r2SCAN meta-GGA predicts that SrIr2Si2 (I4/mmm) has an Ir–Si nearest-neighbor distance of 2.40 Å and a Sr–Si nearest-neighbor distance of 3.24 Å.
r2SCAN meta-GGA predicts that V2Fe2Co (Cmc21) has a shortest Fe–Fe bond length of 2.37 Å, a V–Co nearest-neighbor distance of 2.43 Å and a V–Fe nearest-neighbor distance of 2.43 Å.
r2SCAN meta-GGA gives Zr3Pd2ZnAl3 (P-62m) a Zn–Al nearest-neighbor distance of 2.62 Å, a Pd–Al nearest-neighbor distance of 2.70 Å and a Zr–Zn nearest-neighbor distance of 2.83 Å.
r2SCAN meta-GGA predicts that Sc3Pt2Au3 (P-62m) has a Sc–Pt nearest-neighbor distance of 2.74 Å and a shortest Au–Au bond length of 2.85 Å.
r2SCAN+U predicts that V5(PO4)2(P2O7)2 (P21/c) has a P–O nearest-neighbor distance of 1.50 Å and a V–O nearest-neighbor distance of 1.90 Å.
r2SCAN+rVV10 predicts that Y4CuTe3 (Cmmm) has an Y–Cu nearest-neighbor distance of 2.85 Å and an Y–Te nearest-neighbor distance of 3.03 Å.
r2SCAN meta-GGA predicts that CaPd3Al2 (P6/mmm) has a Pd–Al nearest-neighbor distance of 2.54 Å and a Ca–Al nearest-neighbor distance of 3.24 Å.
r2SCAN meta-GGA gives Y3PdPt8 (R3m) a shortest Pt–Pt bond length of 2.65 Å, an Y–Pt nearest-neighbor distance of 2.96 Å and a Pd–Pt nearest-neighbor distance of 3.00 Å.
r2SCAN meta-GGA gives TiNi5P (P4/mmm) a Ni–P nearest-neighbor distance of 2.23 Å and a Ti–Ni nearest-neighbor distance of 2.55 Å.
r2SCAN meta-GGA predicts that BaFeGe3 (I4mm) has a Fe–Ge nearest-neighbor distance of 2.51 Å and a Ba–Ge nearest-neighbor distance of 3.37 Å.
r2SCAN meta-GGA predicts that CaMgAl (Imma) has a Mg–Al nearest-neighbor distance of 2.95 Å and a Ca–Al nearest-neighbor distance of 3.41 Å.
r2SCAN meta-GGA predicts that NaLi2TlF6 (R3) has a Li–F nearest-neighbor distance of 1.91 Å, a Tl–F nearest-neighbor distance of 2.15 Å and a Na–F nearest-neighbor distance of 2.23 Å.